First-principles data

r2SCAN+rVV10 predicts that Ca6RhPt [Amm2] (remark: metallic, and in good metals electrons carry most of the heat) has a bulk over shear modulus of 1.80, a longitudinal sound speed of 3.72 km/s, a transverse sound speed of 2.10 km/s, a mean sound speed of 2.34 km/s, a Debye temperature of 225 K and a minimum lattice thermal conductivity of 0.46 W/(m K).
r2SCAN gives Sr2NCl [R-3m] a bulk over shear modulus of 1.62, a longitudinal sound speed of 4.89 km/s, a transverse sound speed of 2.85 km/s, a mean sound speed of 3.16 km/s, a Debye temperature of 331 K and a minimum lattice thermal conductivity of 0.73 W/(m K).
r2SCAN predicts that V3Mo2Cr2 [#12] (remark: metallic, and in good metals electrons carry most of the heat) has a bulk over shear modulus of 2.01, a longitudinal sound speed of 6.04 km/s, a transverse sound speed of 3.31 km/s, a mean sound speed of 3.69 km/s, a Debye temperature of 460 K and a minimum lattice thermal conductivity of 1.2 W/(m K).
r2SCAN gives Mg5In2Sn2 [#12] (remark: metallic, and in good metals electrons carry most of the heat) a bulk over shear modulus of 2.29, a longitudinal sound speed of 4.00 km/s, a transverse sound speed of 2.10 km/s, a mean sound speed of 2.35 km/s, a Debye temperature of 242 K and a minimum lattice thermal conductivity of 0.55 W/(m K).
r2SCAN predicts that ErAu4 [#87] (remark: metallic, and in good metals electrons carry most of the heat) has a bulk over shear modulus of 3.92, a longitudinal sound speed of 3.23 km/s, a transverse sound speed of 1.41 km/s, a mean sound speed of 1.59 km/s, a Debye temperature of 178 K and a minimum lattice thermal conductivity of 0.48 W/(m K).
r2SCAN predicts that Sr2Cu4GeSb3 [#115] (remark: metallic, and in good metals electrons carry most of the heat) has a bulk over shear modulus of 2.54, a longitudinal sound speed of 3.99 km/s, a transverse sound speed of 2.02 km/s, a mean sound speed of 2.27 km/s, a Debye temperature of 244 K and a minimum lattice thermal conductivity of 0.58 W/(m K).
r2SCAN gives ScRh2Si [#63] (remark: metallic, and in good metals electrons carry most of the heat) a bulk over shear modulus of 2.32, a longitudinal sound speed of 6.03 km/s, a transverse sound speed of 3.15 km/s, a mean sound speed of 3.53 km/s, a Debye temperature of 427 K and a minimum lattice thermal conductivity of 1.1 W/(m K).
r2SCAN predicts that Hf3ZrZn2 [P4/mmm] (remark: metallic, and in good metals electrons carry most of the heat) has a bulk over shear modulus of 2.16, a longitudinal sound speed of 4.15 km/s, a transverse sound speed of 2.22 km/s, a mean sound speed of 2.48 km/s, a Debye temperature of 274 K and a minimum lattice thermal conductivity of 0.66 W/(m K).
r2SCAN+rVV10 gives Ca2ZnSb2 [#72] a bulk over shear modulus of 1.99, a longitudinal sound speed of 4.09 km/s, a transverse sound speed of 2.24 km/s, a mean sound speed of 2.50 km/s, a Debye temperature of 246 K and a minimum lattice thermal conductivity of 0.52 W/(m K).
r2SCAN gives MgNi3Rh3P4 [#187] (remark: metallic, and in good metals electrons carry most of the heat) a bulk over shear modulus of 3.17, a longitudinal sound speed of 6.21 km/s, a transverse sound speed of 2.92 km/s, a mean sound speed of 3.29 km/s, a Debye temperature of 419 K and a minimum lattice thermal conductivity of 1.2 W/(m K).
r2SCAN+rVV10 gives Ga2Te2S [Cc] a bulk over shear modulus of 1.49, a longitudinal sound speed of 3.39 km/s, a transverse sound speed of 2.02 km/s, a mean sound speed of 2.24 km/s, a Debye temperature of 218 K and a minimum lattice thermal conductivity of 0.44 W/(m K).
r2SCAN predicts that NdIr2B2 [#70] (remark: metallic, and in good metals electrons carry most of the heat) has a bulk over shear modulus of 3.59, a longitudinal sound speed of 4.80 km/s, a transverse sound speed of 2.16 km/s, a mean sound speed of 2.44 km/s, a Debye temperature of 294 K and a minimum lattice thermal conductivity of 0.83 W/(m K).
r2SCAN gives Y2CoIrZn [#44] (remark: metallic, and in good metals electrons carry most of the heat) a bulk over shear modulus of 2.72, a longitudinal sound speed of 4.24 km/s, a transverse sound speed of 2.11 km/s, a mean sound speed of 2.36 km/s, a Debye temperature of 262 K and a minimum lattice thermal conductivity of 0.65 W/(m K).
r2SCAN predicts that Ag2HgGeS4 [#121] has a bulk over shear modulus of 3.79, a longitudinal sound speed of 3.85 km/s, a transverse sound speed of 1.70 km/s, a mean sound speed of 1.92 km/s, a Debye temperature of 200 K and a minimum lattice thermal conductivity of 0.50 W/(m K).
r2SCAN+U gives NiCrV4O12 [#1] a bulk over shear modulus of 2.15, a longitudinal sound speed of 5.88 km/s, a transverse sound speed of 3.15 km/s, a mean sound speed of 3.52 km/s, a Debye temperature of 445 K and a minimum lattice thermal conductivity of 1.2 W/(m K).
r2SCAN+rVV10 gives PdTiSe4 [#10] (remark: metallic, and in good metals electrons carry most of the heat) a bulk over shear modulus of 2.04, a longitudinal sound speed of 3.12 km/s, a transverse sound speed of 1.70 km/s, a mean sound speed of 1.90 km/s, a Debye temperature of 202 K and a minimum lattice thermal conductivity of 0.47 W/(m K).